Crystal; Case; Functional; Remark; Result
B1-phase ZnO with Ca occupying 33.3% of cation sites; stress-free, one quasi-random Zn32Ca16O48 cell; r2SCAN+rVV10; -; V/N_cation 21.91 Å³
polar Pca2₁ phase of Hf₀.₅Zr₀.₅O₂ with 3.12 cat.% Mg and compensating vacancies on 1.56% of O sites; (001) film at +2% biaxial strain, one quasi-random Zr16Hf15MgO63 cell; r2SCAN+rVV10; -; "V/N_cation 34.47 Å³; mean polar shift of the anions from ideal fluorite positions 0.248 angstrom; mean in-plane stress (tensile positive) 8.0 GPa"
wurtzite GaN with 25% La on the cation sublattice; stress-free, one quasi-random Ga36La12N48 cell, uniform polarization reversal through the layered hexagonal structure; r2SCAN+rVV10; -; "V/N_cation at the transition state 27.33 Å³; (c/a)_TS 1.450; calculated band gap (at the transition state) 1.08 eV"
(Zn, Si)-codoped w-AlN with Zn on 8.33% and Si on 8.33% of cation sites; (0001) film at -1% biaxial strain, one quasi-random Al40Zn4Si4N48 cell; r2SCAN+rVV10; -; "V/N_cation 20.47 Å³; ratio of lattice constants c/a 1.634; mean internal coordinate u 0.3779; mean in-plane stress (tensile positive) -5.0 GPa"
polar orthorhombic (Pca21) Hf0.5Zr0.5O2 with Ti on 9.38% of the cation sites; stress-free, one quasi-random Zr15Hf14Ti3O64 cell; r2SCAN+rVV10; -; "V/N_cation 33.18 Å³; mean polar shift of the anions from ideal fluorite positions 0.269 angstrom"
wurtzite Al0.67Sc0.33N with La on 4.17% of the cation sites; stress-free, one quasi-random Al30Sc16La2N48 cell; r2SCAN+rVV10; -; "V/N_cation 23.73 Å³; ratio of lattice constants c/a 1.529; mean internal coordinate u 0.3965"
zinc blende Al₀.₇₅Sc₀.₂₅N doped with 8.33% Lu on the cation sites; stress-free, one quasi-random Al32Sc12Lu4N48 cell; r2SCAN+rVV10; -; V/N_cation 23.54 Å³
tetragonal (P42/nmc) Hf₀.₅Zr₀.₅O₂ doped with 12.5 at.% Ce (cation basis); clamped to the polar phase's (111) plane at +2% biaxial strain, in its own lowest orientation, one quasi-random Hf14Zr14Ce4O64 cell; r2SCAN+rVV10; the tetragonal cell is distorted, and is tetragonal only on average; "V/N_cation 34.78 Å³; mean in-plane stress (tensile positive) 2.5 GPa"